DFT results

When the protonolysis channel of the gas-phase RhCl(CO)2 + (CH3)2NNH2 reaction leading to Rh(CH3N(CH3)NH)(CO)2 + HCl is calculated with transition-state theory with Eckart tunneling on CCSD(T)//ωB97X-D3(BJ) (remark: the same calculation in ωB97M-V missed its lab check on rates; overstated, as the saddle lies below the reactants; the pair may be trapped as a complex; its basis overbinds saddles with such heavy atoms, so the barrier is probably too low), the common logarithm of the high-pressure limiting rate coefficient in cm³ molecule⁻¹ s⁻¹ at 100 °C is -9.6, the common logarithm of the high-pressure limiting rate coefficient in cm³ molecule⁻¹ s⁻¹ at 200 °C is -10.5, the common logarithm of the high-pressure limiting rate coefficient in cm³ molecule⁻¹ s⁻¹ at 300 °C is -11.5 and the common logarithm of the high-pressure limiting rate coefficient in cm³ molecule⁻¹ s⁻¹ at 400 °C is -12.1. We ran transition-state theory with Eckart tunneling on CCSD(T)//ωB97X-D3(BJ) on the gas-phase reaction H2O + SiF(OSiH3)3 → HF + Si(OH)(OSiH3)3 (second reactant: a molecular model of a fluoride; surface modeled: silica) (remark: not checked against measurements) and found that its common logarithm of the high-pressure limiting rate coefficient in cm³ molecule⁻¹ s⁻¹ at 100 °C is -31.0, its common logarithm of the high-pressure limiting rate coefficient in cm³ molecule⁻¹ s⁻¹ at 200 °C is -27.4, its common logarithm of the high-pressure limiting rate coefficient in cm³ molecule⁻¹ s⁻¹ at 300 °C is -25.0 and its common logarithm of the high-pressure limiting rate coefficient in cm³ molecule⁻¹ s⁻¹ at 400 °C is -23.3. When the gas-phase abstraction Hf(N(CH3)2)4 + H → Hf(CH3NCH2)(N(CH3)2)3 + H2 is calculated with transition-state theory with Eckart tunneling on PBE0-D3(BJ)//ωB97X-D3(BJ) (remark: not checked against measurements), the common logarithm of the high-pressure limiting rate coefficient in cm³ molecule⁻¹ s⁻¹ at 100 °C is -10.2, the common logarithm of the high-pressure limiting rate coefficient in cm³ molecule⁻¹ s⁻¹ at 200 °C is -10.2, the common logarithm of the high-pressure limiting rate coefficient in cm³ molecule⁻¹ s⁻¹ at 300 °C is -10.1 and the common logarithm of the high-pressure limiting rate coefficient in cm³ molecule⁻¹ s⁻¹ at 400 °C is -10.1. When the gas-phase silylation Ir(C2H4)2Cp + SiH4 → Ir(C2H4)2(SiH3) + CpH is calculated with transition-state theory with Eckart tunneling on PW6B95-D3(BJ)//ωB97X-D3(BJ) (remark: not checked against measurements), the common logarithm of the high-pressure limiting rate coefficient in cm³ molecule⁻¹ s⁻¹ at 100 °C is -30.7, the common logarithm of the high-pressure limiting rate coefficient in cm³ molecule⁻¹ s⁻¹ at 200 °C is -27.0, the common logarithm of the high-pressure limiting rate coefficient in cm³ molecule⁻¹ s⁻¹ at 300 °C is -24.5 and the common logarithm of the high-pressure limiting rate coefficient in cm³ molecule⁻¹ s⁻¹ at 400 °C is -22.7. When the gas-phase reaction MoO2Br2 + SiH3NHSiH3 → MoO(N(SiH3)2)(OH)Br2 (second reactant: a molecular model of an imide bridge; surface modeled: silicon nitride) is calculated with transition-state theory with Eckart tunneling on PW6B95-D3(BJ)//ωB97X-D3(BJ) (remark: not checked against measurements), the common logarithm of the high-pressure limiting rate coefficient in cm³ molecule⁻¹ s⁻¹ at 100 °C is -29.1, the common logarithm of the high-pressure limiting rate coefficient in cm³ molecule⁻¹ s⁻¹ at 200 °C is -26.4, the common logarithm of the high-pressure limiting rate coefficient in cm³ molecule⁻¹ s⁻¹ at 300 °C is -24.5 and the common logarithm of the high-pressure limiting rate coefficient in cm³ molecule⁻¹ s⁻¹ at 400 °C is -23.2. We ran transition-state theory with Eckart tunneling on PBE0-D3(BJ)//ωB97X-D3(BJ) on the gas-phase abstraction Ru(cymene)(tmm) + H → Ru(cyclo[C(CH(CH3)2)CHCHC(CH2)CHCH])(tmm) + H2 (cymene: p-cymene, tmm: trimethylenemethane) (remark: not checked against measurements) and found that its common logarithm of the high-pressure limiting rate coefficient in cm³ molecule⁻¹ s⁻¹ at 100 °C is -12.6, its common logarithm of the high-pressure limiting rate coefficient in cm³ molecule⁻¹ s⁻¹ at 200 °C is -12.3, its common logarithm of the high-pressure limiting rate coefficient in cm³ molecule⁻¹ s⁻¹ at 300 °C is -12.1 and its common logarithm of the high-pressure limiting rate coefficient in cm³ molecule⁻¹ s⁻¹ at 400 °C is -11.9. When the gas-phase reaction MoOCl4 + C6H5OH → MoO(OC6H5)Cl3 + HCl (second reactant: a molecular model of a phenolic hydroxyl; surface modeled: an oxidised carbon mask, or a resist) is calculated with transition-state theory with Eckart tunneling on ωB97M-V//ωB97X-D3(BJ) (remark: not checked against measurements), the common logarithm of the high-pressure limiting rate coefficient in cm³ molecule⁻¹ s⁻¹ at 100 °C is -17.3, the common logarithm of the high-pressure limiting rate coefficient in cm³ molecule⁻¹ s⁻¹ at 200 °C is -16.9, the common logarithm of the high-pressure limiting rate coefficient in cm³ molecule⁻¹ s⁻¹ at 300 °C is -16.7 and the common logarithm of the high-pressure limiting rate coefficient in cm³ molecule⁻¹ s⁻¹ at 400 °C is -16.5. When the gas-phase abstraction Cu(iPr-amd) + OH → Cu(CH3CH(CH2)NC(CH3)NCH(CH3)CH3) + H2O (iPr-amd: N,N'-diisopropylacetamidinate) is calculated with transition-state theory with Eckart tunneling on ωB97M-V//ωB97X-D3(BJ) (remark: not checked against measurements; in ωB97M-V at 300 °C it's limited by collisions, so only an upper bound; overstated, as the saddle lies below the reactants; the pair may be trapped as a complex), the common logarithm of the high-pressure limiting rate coefficient in cm³ molecule⁻¹ s⁻¹ at 100 °C is -9.3, the common logarithm of the high-pressure limiting rate coefficient in cm³ molecule⁻¹ s⁻¹ at 200 °C is -9.2, the common logarithm of the high-pressure limiting rate coefficient in cm³ molecule⁻¹ s⁻¹ at 300 °C is -9.2 and the common logarithm of the high-pressure limiting rate coefficient in cm³ molecule⁻¹ s⁻¹ at 400 °C is -9.2. When the gas-phase silylation Ru(CH3)Cp(CO)2 + SiH4 → Ru(SiH3)(CH3)(CO)2 + CpH is calculated with transition-state theory with Eckart tunneling on PW6B95-D3(BJ)//ωB97X-D3(BJ) (remark: not checked against measurements; part of the path wasn't followed, so the barrier may be higher), the common logarithm of the high-pressure limiting rate coefficient in cm³ molecule⁻¹ s⁻¹ at 100 °C is -36.0, the common logarithm of the high-pressure limiting rate coefficient in cm³ molecule⁻¹ s⁻¹ at 200 °C is -31.0, the common logarithm of the high-pressure limiting rate coefficient in cm³ molecule⁻¹ s⁻¹ at 300 °C is -27.8 and the common logarithm of the high-pressure limiting rate coefficient in cm³ molecule⁻¹ s⁻¹ at 400 °C is -25.5. When the gas-phase oxidative addition Rh(CH2CHCH2)(CO)2 + CH3CH2I → Rh(CH2CHCH2)(C2H5)I(CO)2 is calculated with transition-state theory with Eckart tunneling on r2SCAN-D4//ωB97X-D3(BJ) (remark: the same calculation in ωB97M-V missed its lab check on rates; may be far slower at low pressure; backside and radical paths weren't searched), the common logarithm of the high-pressure limiting rate coefficient in cm³ molecule⁻¹ s⁻¹ at 100 °C is -32.6, the common logarithm of the high-pressure limiting rate coefficient in cm³ molecule⁻¹ s⁻¹ at 200 °C is -29.0, the common logarithm of the high-pressure limiting rate coefficient in cm³ molecule⁻¹ s⁻¹ at 300 °C is -26.5 and the common logarithm of the high-pressure limiting rate coefficient in cm³ molecule⁻¹ s⁻¹ at 400 °C is -24.8. We ran transition-state theory with Eckart tunneling on PW6B95-D3(BJ)//ωB97X-D3(BJ) on the gas-phase reaction WF6 + SiH3OH → W(OSiH3)F5 + HF (second reactant: a molecular model of a lone silanol, in its smallest model; surface modeled: silica) (remark: not checked against measurements) and found that its common logarithm of the high-pressure limiting rate coefficient in cm³ molecule⁻¹ s⁻¹ at 100 °C is -22.5, its common logarithm of the high-pressure limiting rate coefficient in cm³ molecule⁻¹ s⁻¹ at 200 °C is -20.8, its common logarithm of the high-pressure limiting rate coefficient in cm³ molecule⁻¹ s⁻¹ at 300 °C is -19.7 and its common logarithm of the high-pressure limiting rate coefficient in cm³ molecule⁻¹ s⁻¹ at 400 °C is -18.9. We ran transition-state theory with Eckart tunneling on PBE0-D3(BJ)//ωB97X-D3(BJ) on the metathesis reaction TaF5 + SiCl4 → TaClF4 + SiCl3F in the gas phase (remark: not checked against measurements) and found that its common logarithm of the high-pressure limiting rate coefficient in cm³ molecule⁻¹ s⁻¹ at 100 °C is -23.1, its common logarithm of the high-pressure limiting rate coefficient in cm³ molecule⁻¹ s⁻¹ at 200 °C is -21.3, its common logarithm of the high-pressure limiting rate coefficient in cm³ molecule⁻¹ s⁻¹ at 300 °C is -20.1 and its common logarithm of the high-pressure limiting rate coefficient in cm³ molecule⁻¹ s⁻¹ at 400 °C is -19.2. We ran transition-state theory with Eckart tunneling on PW6B95-D3(BJ)//ωB97X-D3(BJ) on the gas-phase reaction Hf(N(CH3)2)3Cp + SiH3OH → Hf(N(CH3)2)3(OSiH3) + CpH (second reactant: a molecular model of a lone silanol, in its smallest model; surface modeled: silica) (remark: not checked against measurements) and found that its common logarithm of the high-pressure limiting rate coefficient in cm³ molecule⁻¹ s⁻¹ at 100 °C is -22.5, its common logarithm of the high-pressure limiting rate coefficient in cm³ molecule⁻¹ s⁻¹ at 200 °C is -21.0, its common logarithm of the high-pressure limiting rate coefficient in cm³ molecule⁻¹ s⁻¹ at 300 °C is -20.0 and its common logarithm of the high-pressure limiting rate coefficient in cm³ molecule⁻¹ s⁻¹ at 400 °C is -19.3. We ran transition-state theory with Eckart tunneling on PW6B95-D3(BJ)//ωB97X-D3(BJ) on the gas-phase ligand exchange Cu(acac)2 + SiH2Cl2 → CuH(acac) + SiHCl2OC(CH3)(CHC(CH3)(O)) (acac: acetylacetonate) (remark: not checked against measurements) and found that its common logarithm of the high-pressure limiting rate coefficient in cm³ molecule⁻¹ s⁻¹ at 100 °C is -21.5, its common logarithm of the high-pressure limiting rate coefficient in cm³ molecule⁻¹ s⁻¹ at 200 °C is -20.3, its common logarithm of the high-pressure limiting rate coefficient in cm³ molecule⁻¹ s⁻¹ at 300 °C is -19.5 and its common logarithm of the high-pressure limiting rate coefficient in cm³ molecule⁻¹ s⁻¹ at 400 °C is -18.9. When the reaction of SiH2I2 with HCOOH to form SiHI2OCHO and H2 in the gas phase is calculated with transition-state theory with Eckart tunneling on CCSD(T)//ωB97X-D3(BJ) (remark: the same calculation in ωB97M-V missed its lab check on rates; its basis overbinds saddles with such heavy atoms, so the barrier is probably too low), the common logarithm of the high-pressure limiting rate coefficient in cm³ molecule⁻¹ s⁻¹ at 100 °C is -28.1, the common logarithm of the high-pressure limiting rate coefficient in cm³ molecule⁻¹ s⁻¹ at 200 °C is -25.4, the common logarithm of the high-pressure limiting rate coefficient in cm³ molecule⁻¹ s⁻¹ at 300 °C is -23.6 and the common logarithm of the high-pressure limiting rate coefficient in cm³ molecule⁻¹ s⁻¹ at 400 °C is -22.3. When the gas-phase ligand exchange WOCl4 + Al(CH3)3 → WO(CH3)Cl3 + Al(CH3)2Cl is calculated with transition-state theory with Eckart tunneling on PW6B95-D3(BJ)//ωB97X-D3(BJ) (remark: not checked against measurements; overstated, as the saddle lies below the reactants), the common logarithm of the high-pressure limiting rate coefficient in cm³ molecule⁻¹ s⁻¹ at 100 °C is -11.1, the common logarithm of the high-pressure limiting rate coefficient in cm³ molecule⁻¹ s⁻¹ at 200 °C is -12.0, the common logarithm of the high-pressure limiting rate coefficient in cm³ molecule⁻¹ s⁻¹ at 300 °C is -12.5 and the common logarithm of the high-pressure limiting rate coefficient in cm³ molecule⁻¹ s⁻¹ at 400 °C is -12.8. When the reaction of SiH2Cl2 with CH3CH(CH3)OH to form SiH2ClOCH(CH3)2 and HCl in the gas phase is calculated with transition-state theory with Eckart tunneling on CCSD(T)//ωB97X-D3(BJ) (remark: the same calculation in ωB97M-V missed its lab check on rates), the common logarithm of the high-pressure limiting rate coefficient in cm³ molecule⁻¹ s⁻¹ at 100 °C is -20.2, the common logarithm of the high-pressure limiting rate coefficient in cm³ molecule⁻¹ s⁻¹ at 200 °C is -19.2, the common logarithm of the high-pressure limiting rate coefficient in cm³ molecule⁻¹ s⁻¹ at 300 °C is -18.5 and the common logarithm of the high-pressure limiting rate coefficient in cm³ molecule⁻¹ s⁻¹ at 400 °C is -18.0. When the protonolysis channel of the gas-phase WCl6 + (CH3)2NNH2 reaction leading to W(CH3N(CH3)NH)Cl5 + HCl is calculated with transition-state theory with Eckart tunneling on PW6B95-D3(BJ)//ωB97X-D3(BJ) (remark: the same calculation in ωB97M-V missed its lab check on rates), the common logarithm of the high-pressure limiting rate coefficient in cm³ molecule⁻¹ s⁻¹ at 100 °C is -24.4, the common logarithm of the high-pressure limiting rate coefficient in cm³ molecule⁻¹ s⁻¹ at 200 °C is -22.6, the common logarithm of the high-pressure limiting rate coefficient in cm³ molecule⁻¹ s⁻¹ at 300 °C is -21.3 and the common logarithm of the high-pressure limiting rate coefficient in cm³ molecule⁻¹ s⁻¹ at 400 °C is -20.4. We ran transition-state theory with Eckart tunneling on ωB97M-V//ωB97X-D3(BJ) on the gas-phase silylation Al(N(CH3)2)3 + SiH4 → Al(N(CH3)2)2(SiH3) + HN(CH3)2 (remark: not checked against measurements) and found that its common logarithm of the high-pressure limiting rate coefficient in cm³ molecule⁻¹ s⁻¹ at 100 °C is -27.7, its common logarithm of the high-pressure limiting rate coefficient in cm³ molecule⁻¹ s⁻¹ at 200 °C is -24.6, its common logarithm of the high-pressure limiting rate coefficient in cm³ molecule⁻¹ s⁻¹ at 300 °C is -22.4 and its common logarithm of the high-pressure limiting rate coefficient in cm³ molecule⁻¹ s⁻¹ at 400 °C is -20.9. We ran transition-state theory with Eckart tunneling on PBE0-D3(BJ)//ωB97X-D3(BJ) on the gas-phase reaction Hf(CH3O)(MeCp)2(CH3) + SiH(NH2)3 → HfH(CH3O)(MeCp)2 + Si(CH3)(NH2)3 (second reactant: a molecular model of a hydride on nitride; surface modeled: silicon nitride) (remark: not checked against measurements) and found that its common logarithm of the high-pressure limiting rate coefficient in cm³ molecule⁻¹ s⁻¹ at 100 °C is -28.8, its common logarithm of the high-pressure limiting rate coefficient in cm³ molecule⁻¹ s⁻¹ at 200 °C is -26.3, its common logarithm of the high-pressure limiting rate coefficient in cm³ molecule⁻¹ s⁻¹ at 300 °C is -24.7 and its common logarithm of the high-pressure limiting rate coefficient in cm³ molecule⁻¹ s⁻¹ at 400 °C is -23.6. When the metathesis reaction In(CH3)3 + SiH2Cl2 → In(CH3)2Cl + SiH2ClCH3 in the gas phase is calculated with transition-state theory with Eckart tunneling on ωB97M-V//ωB97X-D3(BJ) (remark: not checked against measurements), the common logarithm of the high-pressure limiting rate coefficient in cm³ molecule⁻¹ s⁻¹ at 100 °C is -26.2, the common logarithm of the high-pressure limiting rate coefficient in cm³ molecule⁻¹ s⁻¹ at 200 °C is -23.9, the common logarithm of the high-pressure limiting rate coefficient in cm³ molecule⁻¹ s⁻¹ at 300 °C is -22.4 and the common logarithm of the high-pressure limiting rate coefficient in cm³ molecule⁻¹ s⁻¹ at 400 °C is -21.3. When the insertion reaction WOF4 + SiCl2 → WO(SiCl2F)F3 in the gas phase is calculated with transition-state theory with Eckart tunneling on ωB97M-V//ωB97X-D3(BJ) (remark: this method missed its lab check on rates; overstated, as the saddle lies below the reactants; may be far slower at low pressure), the common logarithm of the high-pressure limiting rate coefficient in cm³ molecule⁻¹ s⁻¹ at 100 °C is -13.7, the common logarithm of the high-pressure limiting rate coefficient in cm³ molecule⁻¹ s⁻¹ at 200 °C is -13.9, the common logarithm of the high-pressure limiting rate coefficient in cm³ molecule⁻¹ s⁻¹ at 300 °C is -14.0 and the common logarithm of the high-pressure limiting rate coefficient in cm³ molecule⁻¹ s⁻¹ at 400 °C is -14.1. We ran transition-state theory with Eckart tunneling on ωB97M-V//ωB97X-D3(BJ) on the gas-phase oxidative addition Rh(CH2CHCH2)(CO)2 + NH3 → RhH(CH2CHCH2)(NH2)(CO)2 (remark: this method missed its lab check on rates; may be far slower at low pressure) and found that its common logarithm of the high-pressure limiting rate coefficient in cm³ molecule⁻¹ s⁻¹ at 100 °C is -37.8, its common logarithm of the high-pressure limiting rate coefficient in cm³ molecule⁻¹ s⁻¹ at 200 °C is -32.7, its common logarithm of the high-pressure limiting rate coefficient in cm³ molecule⁻¹ s⁻¹ at 300 °C is -29.3 and its common logarithm of the high-pressure limiting rate coefficient in cm³ molecule⁻¹ s⁻¹ at 400 °C is -26.8. We ran transition-state theory with Eckart tunneling on r2SCAN-D4//ωB97X-D3(BJ) on the silyl-transfer reaction SnCl4 + SiH2Cl2 → Sn(SiHCl2)Cl3 + HCl in the gas phase (remark: not checked against measurements) and found that its common logarithm of the high-pressure limiting rate coefficient in cm³ molecule⁻¹ s⁻¹ at 100 °C is -39.6, its common logarithm of the high-pressure limiting rate coefficient in cm³ molecule⁻¹ s⁻¹ at 200 °C is -34.3, its common logarithm of the high-pressure limiting rate coefficient in cm³ molecule⁻¹ s⁻¹ at 300 °C is -30.7 and its common logarithm of the high-pressure limiting rate coefficient in cm³ molecule⁻¹ s⁻¹ at 400 °C is -28.2. When the gas-phase abstraction WH2Cp2 + H → WHCp2 + H2 is calculated with transition-state theory with Eckart tunneling on r2SCAN-D4//ωB97X-D3(BJ) (remark: not checked against measurements; in ωB97M-V at 300 °C it's limited by collisions, so only an upper bound; overstated, as the saddle lies below the reactants; strong spin-orbit coupling is left out), the common logarithm of the high-pressure limiting rate coefficient in cm³ molecule⁻¹ s⁻¹ at 100 °C is -8.7, the common logarithm of the high-pressure limiting rate coefficient in cm³ molecule⁻¹ s⁻¹ at 200 °C is -8.6, the common logarithm of the high-pressure limiting rate coefficient in cm³ molecule⁻¹ s⁻¹ at 300 °C is -8.6 and the common logarithm of the high-pressure limiting rate coefficient in cm³ molecule⁻¹ s⁻¹ at 400 °C is -8.5. When the metathesis reaction TaI5 + SiH2Cl2 → TaHI4 + SiHCl2I in the gas phase is calculated with transition-state theory with Eckart tunneling on PW6B95-D3(BJ)//ωB97X-D3(BJ) (remark: not checked against measurements), the common logarithm of the high-pressure limiting rate coefficient in cm³ molecule⁻¹ s⁻¹ at 100 °C is -22.9, the common logarithm of the high-pressure limiting rate coefficient in cm³ molecule⁻¹ s⁻¹ at 200 °C is -21.4, the common logarithm of the high-pressure limiting rate coefficient in cm³ molecule⁻¹ s⁻¹ at 300 °C is -20.4 and the common logarithm of the high-pressure limiting rate coefficient in cm³ molecule⁻¹ s⁻¹ at 400 °C is -19.6. When the gas-phase ligand-exchange reaction TaBr5 + SiH3N(CH3)2 → Ta(N(CH3)2)Br4 + SiH3Br is calculated with transition-state theory with Eckart tunneling on PW6B95-D3(BJ)//ωB97X-D3(BJ) (remark: not checked against measurements), the common logarithm of the high-pressure limiting rate coefficient in cm³ molecule⁻¹ s⁻¹ at 100 °C is -18.6, the common logarithm of the high-pressure limiting rate coefficient in cm³ molecule⁻¹ s⁻¹ at 200 °C is -18.2, the common logarithm of the high-pressure limiting rate coefficient in cm³ molecule⁻¹ s⁻¹ at 300 °C is -17.8 and the common logarithm of the high-pressure limiting rate coefficient in cm³ molecule⁻¹ s⁻¹ at 400 °C is -17.6. We ran transition-state theory with Eckart tunneling on r2SCAN-D4//ωB97X-D3(BJ) on the oxidative addition Co(CO)3(g) + HCl(g) → CoHCl(CO)3(g) (remark: the same calculation in ωB97M-V missed its lab check on rates; overstated, as the saddle lies below the reactants; may be far slower at low pressure) and found that its common logarithm of the high-pressure limiting rate coefficient in cm³ molecule⁻¹ s⁻¹ at 100 °C is -9.4, its common logarithm of the high-pressure limiting rate coefficient in cm³ molecule⁻¹ s⁻¹ at 200 °C is -9.6, its common logarithm of the high-pressure limiting rate coefficient in cm³ molecule⁻¹ s⁻¹ at 300 °C is -9.8 and its common logarithm of the high-pressure limiting rate coefficient in cm³ molecule⁻¹ s⁻¹ at 400 °C is -10.0. When the gas-phase abstraction Zn(C2H5)2 + H → Zn(CH3CH)(C2H5) + H2 is calculated with transition-state theory with Eckart tunneling on ωB97M-V//ωB97X-D3(BJ), the common logarithm of the high-pressure limiting rate coefficient in cm³ molecule⁻¹ s⁻¹ at 100 °C is -13.4, the common logarithm of the high-pressure limiting rate coefficient in cm³ molecule⁻¹ s⁻¹ at 200 °C is -12.9, the common logarithm of the high-pressure limiting rate coefficient in cm³ molecule⁻¹ s⁻¹ at 300 °C is -12.4 and the common logarithm of the high-pressure limiting rate coefficient in cm³ molecule⁻¹ s⁻¹ at 400 °C is -12.1. We ran transition-state theory with Eckart tunneling on PBE0-D3(BJ)//ωB97X-D3(BJ) on the gas-phase reaction Ti(N(CH3)2)4 + Si(NH2)4 → Ti(NHSi(NH2)3)(N(CH3)2)3 + HN(CH3)2 (second reactant: a molecular model of an amino group; surface modeled: silicon nitride) (remark: not checked against measurements; another of the model's groups binds in the highest saddle, which may lie too low) and found that its common logarithm of the high-pressure limiting rate coefficient in cm³ molecule⁻¹ s⁻¹ at 100 °C is -21.9, its common logarithm of the high-pressure limiting rate coefficient in cm³ molecule⁻¹ s⁻¹ at 200 °C is -20.9, its common logarithm of the high-pressure limiting rate coefficient in cm³ molecule⁻¹ s⁻¹ at 300 °C is -20.1 and its common logarithm of the high-pressure limiting rate coefficient in cm³ molecule⁻¹ s⁻¹ at 400 °C is -19.6. We ran transition-state theory with Eckart tunneling on PBE0-D3(BJ)//ωB97X-D3(BJ) on the reaction of SiH2Cl2 with (CH3)3CNH2 to form SiH2ClNHC(CH3)3 and HCl in the gas phase (remark: the same calculation in ωB97M-V missed its lab check on rates) and found that its common logarithm of the high-pressure limiting rate coefficient in cm³ molecule⁻¹ s⁻¹ at 100 °C is -16.2, its common logarithm of the high-pressure limiting rate coefficient in cm³ molecule⁻¹ s⁻¹ at 200 °C is -16.0, its common logarithm of the high-pressure limiting rate coefficient in cm³ molecule⁻¹ s⁻¹ at 300 °C is -15.8 and its common logarithm of the high-pressure limiting rate coefficient in cm³ molecule⁻¹ s⁻¹ at 400 °C is -15.7. We ran transition-state theory with Eckart tunneling on PBE0-D3(BJ)//ωB97X-D3(BJ) on the reaction of SiH2Cl2 with HCOOH to form SiHCl2OCHO and H2 in the gas phase (remark: the same calculation in ωB97M-V missed its lab check on rates) and found that its common logarithm of the high-pressure limiting rate coefficient in cm³ molecule⁻¹ s⁻¹ at 100 °C is -25.6, its common logarithm of the high-pressure limiting rate coefficient in cm³ molecule⁻¹ s⁻¹ at 200 °C is -23.3, its common logarithm of the high-pressure limiting rate coefficient in cm³ molecule⁻¹ s⁻¹ at 300 °C is -21.8 and its common logarithm of the high-pressure limiting rate coefficient in cm³ molecule⁻¹ s⁻¹ at 400 °C is -20.8.